Computed values

Calculations on SnGaCaH (P3m1) with PBEsol yield a theoretical bandgap of 0.20 eV.